First-principles data

Within PET-OMat-S (machine-learned potential), cubic YHg (space group Fm-3m) is found to have a ΔE relative to the CsCl-type structure of 249.9 meV/atom.
Within GGA-PBE, B2 TiZn (started as Pmma) is found to have a ΔE relative to the CsCl-type structure of -0.28 meV/atom and a Poisson's ratio from the Hill-averaged bulk and shear moduli of 0.307.
rhombohedral CoTi (space group R-3m) was studied in revPBE (remark: doubtful: it includes the strain energy of another functional's geometry), where its ΔE relative to the CsCl-type structure equals 322.0 meV/atom.
rhombohedral TiPt (space group R-3m) was studied in WC (remark: doubtful: it includes the strain energy of another functional's geometry), where its ΔE relative to the CsCl-type structure equals 207.8 meV/atom.
Within r2SCAN meta-GGA, L10 FePt (space group P4/mmm) (remark: doubtful: it includes the strain energy of another functional's geometry) is found to have a ΔE relative to the CsCl-type structure of -157.1 meV/atom.
yellow thallium iodide was studied in PET-MAD-S 1.6 (machine-learned potential) (remark: doubtful: it includes the strain energy of another functional's geometry), where its ΔE relative to the CsCl-type structure equals -10.79 meV/atom.
monoclinic CuZr (space group Cm) was studied in EAM (force field) (remark: doubtful: it relaxed to a cell whose proportions differ from the given one's by over 8%), where its ΔE relative to the CsCl-type structure equals 90.05 meV/atom.
B19 TiPd was studied in PET-MAD-S 1.6 (machine-learned potential), where its ΔE relative to the CsCl-type structure equals -96.60 meV/atom.
rhombohedral AgZn (space group R-3m) was studied in WC (remark: doubtful: it includes the strain energy of another functional's geometry), where its ΔE relative to the CsCl-type structure equals 18.30 meV/atom.
tetragonal AlCu (space group P4/nmm) was studied in EAM (force field), where its ΔE relative to the CsCl-type structure equals 10.38 meV/atom.
rhombohedral gallium bismuthide (space group R-3m) was studied in r2SCAN meta-GGA (remark: doubtful), where its ΔE relative to the CsCl-type structure equals 43.37 meV/atom.
rhombohedral NbRu (space group R-3m) was studied in PET-MAD-S 1.6 (machine-learned potential) (remark: doubtful: it relaxed to a cell whose proportions differ from the given one's by over 8%), where its ΔE relative to the CsCl-type structure equals 203.1 meV/atom.